{"compound": "NiSi", "space_group": "Pmmn", "system": "sheared by +1.12% between the [001] and [010] axes", "method": "PET-OMat-S (machine-learned potential)", "energy relative to the unstrained cell [meV/atom]": 0.496, "shear stress [GPa]": 1.264}
{"compound": "Ca2Pd2Li", "space_group": "Immm", "method": "MACE-MPA-0 (machine-learned potential)", "remark": "without LO-TO splitting", "highest zone-center phonon frequency [cm⁻¹]": 368}
{"compound": "Mg2Pb2SnS5", "space_group": "R3m", "method": "LDA", "computed band gap [eV]": 0.2}
{"compound": "FeMn3B2", "space_group": "Fmm2", "system": "biaxially strained by +1% in the (001) plane", "method": "PBEsol", "lowest optical phonon at the zone centre (negative if imaginary) [cm⁻¹]": 248.2}
{"compound": "α-AgAlO2", "system": "sheared by +3% between the [0001] and [11-20] axes", "method": "r2SCAN", "static dielectric constant": 10}
{"compound": "Mg3ZnSe4", "space_group": "R-3m", "system": "at 5 GPa", "method": "r2SCAN", "volume [Å³ per atom]": 19}
{"compound": "CaCd3O4", "space_group": "Pm-3m", "method": "HSE06", "remark": "without LO-TO splitting", "highest zone-center phonon frequency [cm⁻¹]": 403}
{"compound": "NbMoSi", "space_group": "Fmmm", "method": "PBEsol", "formation energy [eV per atom]": -0.5}
{"compound": "LaH2I", "space_group": "R-3m", "method": "HSE06+D3(BJ)", "computed smallest direct gap [eV]": 3.456, "hole mass (harmonic mean over directions) [m_e]": 0.836, "shear modulus (Hill average) [GPa]": 25.53, "Young's modulus (Hill average) [GPa]": 62.91, "elastic constant C11 [GPa]": 110.9, "elastic constant C12 [GPa]": 28.59}
{"compound": "ZrCu2Ge", "space_group": "Fm-3m", "method": "r2SCAN", "density of states within about 0.2 eV of the Fermi level [states/eV per atom]": 0.377, "mean Fermi velocity [10⁵ m/s]": 5.576}
{"compound": "Zr4Mo4Al3Ga", "space_group": "Amm2", "method": "PBEsol", "volume [Å³ per atom]": 18}
{"compound": "monoclinic NO2", "system": "pressurized to 4 GPa", "method": "HSE06+D3", "computed band gap [eV]": 4.1}
{"compound": "BeZnS2", "space_group": "Pmc21", "method": "PET-MAD-S 1.6 (machine-learned potential)", "shear modulus (Hill average) [GPa]": 46.82, "Young's modulus (Hill average) [GPa]": 118.5, "Poisson's ratio (Hill average)": 0.265, "longitudinal speed of sound in a polycrystal [km/s]": 6.565, "transverse speed of sound in a polycrystal [km/s]": 3.712, "elastic Debye temperature [K]": 478.8}
{"compound": "AuAlS2", "space_group": "C2/c", "method": "PBEsol", "computed band gap [eV]": 0.6}
{"compound": "CePdBi", "space_group": "P63/mmc", "method": "PBEsol", "volume [Å³ per atom]": 24}
{"compound": "Al3As2Bi", "space_group": "Imm2", "method": "MACE-MPA-0+D3(BJ) (machine-learned potential)", "remark": "without LO-TO splitting", "highest zone-center phonon frequency [cm⁻¹]": 345}
{"compound": "KNbS2", "space_group": "P-6m2", "method": "PBEsol", "long-wavelength refractive index (mean over directions)": 3.237}
{"compound": "Pb2Ge3C", "space_group": "Cm", "system": "lattice fixed to that of Sn2Ge3C", "method": "r2SCAN", "remark": "without LO-TO splitting", "highest zone-center phonon frequency [cm⁻¹]": 658}
{"compound": "AlB2-type CrB2", "system": "biaxially strained by +2.25% in the (11-20) plane", "method": "HSE06", "remark": "without LO-TO splitting", "highest zone-center phonon frequency [cm⁻¹]": 921}
{"compound": "Hf3NbN4", "space_group": "Pmmm", "method": "r2SCAN", "volume [Å³ per atom]": 11}
{"compound": "CsNaSe", "space_group": "P-6m2", "method": "vdW-DF3-opt1", "computed smallest direct gap [eV]": 1.612}
{"compound": "Fe4AsP", "space_group": "Imma", "method": "r2SCAN", "remark": "not the ground state", "density [g/cm³]": 7.371, "mean distance to the nearest neighbour [Å]": 2.306, "lattice constant a [Å]": 5.156, "lattice constant b [Å]": 5.167, "lattice constant c [Å]": 11.14, "mean distance from the P site to its 9 nearest neighbours [Å]": 2.428}
{"compound": "FeCd2Ag", "space_group": "P4/mmm", "system": "+3% biaxial strain in the (001) plane, other dimensions held", "method": "PBEsol", "remark": "without LO-TO splitting", "highest zone-center phonon frequency [cm⁻¹]": 180}
{"compound": "BaAgSeF", "space_group": "P4/nmm", "system": "[100] axis strained uniaxially by +1%", "method": "r2SCAN", "energy relative to the unstrained cell [meV/atom]": 0.487, "uniaxial stress, positive in tension [GPa]": 0.694}